amorphous InGaZnO4, O atom (bonded to 1 In and 3 Zn; 3.95 Å from the defect) at interstitial H (charge -1; as a hydroxyl; nearest metals Zn at 2.5 Å, Ga at 2.6 Å, Ga at 2.6 Å, Zn at 2.7 Å and In at 3.0 Å) | r²SCAN (remark: such values missed their lab check; a learned potential made the glass; it may ionize in a larger cell; metals trap two of the electrons, and in HSE06 such forms are almost never as stable as charge +1; includes a lasting rearrangement of the glass) | electric quadrupole coupling constant C_Q of the O-17 nucleus: 3.19 MHz | quadrupolar asymmetry: 0.34